Simulation summary

Formula & System & Functional & Remark & Gallium-71 quadrupolar coupling C_Q [MHz] \\
\hline
amorphous-phase InGaZnO$_4$ & Ga atom (bonded to 4 O at 1.80 to 1.92 Å), defect-free, melt-quenched sample 3 & r²SCAN with semicore states & such values missed their lab check; a learned potential made the glass & -33.7 \\
a-InGaZnO (In:Ga:Zn = 2:2:1) & Ga atom (bonded to 4 O at 1.80 to 1.98 Å), defect-free, melt-quenched sample 3 & r²SCAN with semicore states & such values missed their lab check; a learned potential made the glass & 30.4 \\